Compound  Symmetry  Case  Functional  Remark  Result
YMn2GeSi  -  (100)-cut slab, ~8 Å thick, outermost Mn replaced by Cr  PBEsol  -  net magnetic moment μ 0.90 μB per atom
(11-20)-oriented Sc2SiSe surface  R-3m  d_slab = 3.8 Å  HSE06  doubtful: it includes the strain energy of another functional's geometry  γ_surf 1.11 J/m^2
Zr4NiGa  P4/mcc  -  MS-B86bl  -  density of electronic states g(E) within roughly 0.4 eV on either side of the Fermi level 1.230 states/eV per atom
Ag3VSe4  P-43m  -  TPSSh  -  theoretical energy gap 1.32 eV
(001)-oriented WCr surface  Imma  d_slab = 12.8 Å  PBEsol+DMFT  -  theoretical energy gap 0.00 eV
Zr3Sn  -  (001)-cut slab, ~10 Å thick, outermost Sn replaced by Al  r2SCAN  -  density of electronic states g(E) within roughly 0.2 eV on either side of the Fermi level 1.188 states/eV per atom
SrCaNI  R-3m  -  PET-OMat-S+D3(BJ) (machine-learned potential)  -  B0 50 GPa
BaAuSn3  I4mm  (100) surface, 7.5 Å film  PET-MAD-S 1.6 (machine-learned potential)  -  γ_surf 0.52 J/m^2
HfRu2In  P4/mmm  In_Hf⁰ defect, pure-element reservoirs, 32-atom supercell  r2SCAN  -  ΔEf 1.74 eV
Nb3WMn8  P3m1  Fe_Mn defect (site 2 of 4), 1/24 substitution  r2SCAN  doubtful  cell length a 4.951 Å; unit-cell parameter c 7.828 Å; average bond length at the dopant site (6 nearest neighbors) 2.418 Å; atomic volume change ΔΩ/Ω0 8.956 %
Sn3GeSi6  Cm  -  r2SCAN  -  cell length a 13.61 Å; lattice constant b 4.088 Å; unit-cell parameter c 10.05 Å
Li2PtH6  Fm-3m  (111) surface, 11.4 Å film  TASK  -  ionization potential (IP) 6.63 eV